Calculated properties

Task: estimate the r2SCAN+rVV10 result for a zero-bias MIM junction of FE Hf0.5Zr0.5O2(001) (Pca2_1) with Mo(110) on both sides (8 cation planes thick, ordered alloy, bcc Mo strained to fit the film, abrupt single-domain model, polarization counted from cubic fluorite, polarized from bottom to top, with one added O atom in the top electrode, one per 79 Å², neutral cell) (remark: not checked against measurements).
Answer: formation energy of the added O, relative to O2 at 0 K, uncorrected -2.08 eV, Bader electron transfer ΔN (defect → bottom-electrode atoms) -0.02, net electrons gained by the top electrode's host atoms from the defect (QTAIM) -1.17, Bader charge of the added O -1.14 e and depth of the added O past the electrode's first metal plane 1.05 Å

Q: What does PBEsol on r2SCAN+rVV10 geometries give for a shorted capacitor of polar (Pca21) Hf0.5Zr0.5O2 (001) between W(110) electrodes (8 cation planes thick, ordered alloy, bcc W strained to fit the film, abrupt single-domain model, polarization counted from cubic fluorite, polarized from bottom to top, with one added O atom in the bottom electrode, one per 79 Å², neutral cell) (remark: not checked against measurements; the added atom left the layer that it was put in)?
A: The formation energy of the added O, relative to O2 at 0 K, uncorrected is -0.89 eV.